DFT results

Formula	System	Method	Remark	d(Sn–Cl) [Å]	Adsorbate–substrate bond distance d(Sn–Si) [Å]	Adsorbate–substrate bond distance d(Sn–Ti) [Å]	Vertical distance above the highest heavy atom of the adsorbate-free surface [Å]
bare (001) surface of C54-TiSi$_{2}$	Sn atom (in Cl2Sn; bonded to 2 Cl, and to 2 Si and 2 Ti of the surface) of reacted SnCl4 (split into Cl2Sn (on Si and Ti) and 2 × Cl (on Ti)), adsorbed at a surface density of 0.64 × 10¹⁴ per cm²	r2SCAN+rVV10	the thin slab distorts; the surface is metastable, as it has a lower form; other products may be lower	2.81	2.72	3.39	2.3